Crystal & Functional & Remark & k$_{min}$(300 K) in the Cahill-Pohl model [W/(m·K)] & High-temperature minimum thermal conductivity (Cahill model) [W/(m·K)] & Longitudinal sound velocity [km s⁻¹] & Transverse elastic wave velocity [km s⁻¹] \\
\hline
amorphous As$_{26}$S$_{74}$ & r2SCAN+rVV10 & a learned potential made the glass; its conductivities tend to be high & 0.32 & 0.33 & 2.56 & 1.36 \\
amorphous 63ZrO$_2$-23SiO$_2$-14BaO (mol%) & r2SCAN+rVV10 & a learned potential made the glass & 0.93 & 1.0 & 5.23 & 2.78 \\
amorphous Ge$_{31}$In$_{18}$S$_{41}$Te$_{10}$ & r2SCAN+rVV10 & a learned potential made the glass; its conductivities tend to be high & 0.43 & 0.44 & 3.26 & 1.77 \\
amorphous Ge42Sb24Se23Te11 & r2SCAN+rVV10 & a learned potential made the glass; its conductivities tend to be high & 0.36 & 0.37 & 2.93 & 1.66 \\